r²SCAN+SOC predicts that zirconium palladium selenide (Zr6PdSe2) (P-62m) (at 10 GPa) has an average volume per atom of 18.8 Å³ per atom.